(001)-oriented polar orthorhombic Hf0.5Zr0.5O2 (space group Pca2_1) between short-circuited (110)-oriented molybdenum electrodes, 8 cation planes thick, ordered alloy, bcc Mo strained to fit the film, abrupt single-domain model, polarization counted from cubic fluorite, polarized from bottom to top, with one O vacancy between cation planes 2 and 3 from the bottom, on a site that is threefold in the bulk, one per 79 Å², neutral cell by PBEsol with a finer k-mesh on r2SCAN+rVV10 geometries (remark: not checked against measurements) => vacancy creation energy referred to O2 at 0 K, with no correction 6.00 eV